Simulation summary

DFT-r2SCAN gives Cr12Ga2Se24Zn3 in I-4m2 a first-neighbor distance r(Ga–Se) of 2.41 angstrom, a first-neighbor distance r(Zn–Se) of 2.45 angstrom and a first-neighbor distance r(Cr–Se) of 2.48 angstrom.
DFT-r2SCAN predicts that CaH7Zr2 in I4mm has a first-neighbor distance r(Zr–H) of 1.98 angstrom, a d_NN(H–H) of 2.07 angstrom and a first-neighbor distance r(Ca–H) of 2.31 angstrom.
DFT-r2SCAN predicts that C3Co3Cr4Y2 in C2/c has a first-neighbor distance r(Cr–C) of 1.96 angstrom, a first-neighbor distance r(Y–C) of 2.41 angstrom and a d_NN(Co–Co) of 2.57 angstrom.
DFT-r2SCAN predicts that Mn2Pd8Sn in C2/m has a first-neighbor distance r(Mn–Pd) of 2.67 angstrom and a first-neighbor distance r(Pd–Sn) of 2.72 angstrom.
r²SCAN+rVV10 gives vanadium antimonide in Pmma a d_NN(V–V) of 2.60 angstrom and a first-neighbor distance r(V–Sb) of 2.62 angstrom.
r²SCAN+rVV10 predicts that B2Br8NaRb in R-3 has a first-neighbor distance r(B–Br) of 2.01 angstrom, a first-neighbor distance r(Na–Br) of 2.98 angstrom and a first-neighbor distance r(Rb–Br) of 3.62 angstrom.
DFT-r2SCAN predicts that Pd5Te2 in C2/m has a first-neighbor distance r(Pd–Te) of 2.68 angstrom.
DFT-r2SCAN gives Sc2Mn3Si in C2 a d_NN(Mn–Mn) of 2.55 angstrom, a first-neighbor distance r(Mn–Si) of 2.56 angstrom and a first-neighbor distance r(Sc–Si) of 2.92 angstrom.
DFT-r2SCAN gives Pd9Sb2Sr in I4_1/amd a first-neighbor distance r(Pd–Sb) of 2.66 angstrom and a first-neighbor distance r(Sr–Pd) of 3.39 angstrom.
DFT-r2SCAN gives Ca2CuGe3 in Pmm2 a first-neighbor distance r(Cu–Ge) of 2.31 angstrom, a d_NN(Ge–Ge) of 2.44 angstrom, a first-neighbor distance r(Ca–Ge) of 3.13 angstrom and a first-neighbor distance r(Ca–Cu) of 3.15 angstrom.
r²SCAN+rVV10 predicts that In4MgTe8Y3 in R-3m has a first-neighbor distance r(Mg–Te) of 3.03 angstrom, a first-neighbor distance r(Y–Te) of 3.07 angstrom and a first-neighbor distance r(In–Te) of 3.27 angstrom.
DFT-r2SCAN predicts that SmNiAs in P-6m2 has a first-neighbor distance r(Ni–As) of 2.34 angstrom and a first-neighbor distance r(Sm–Ni) of 3.08 angstrom.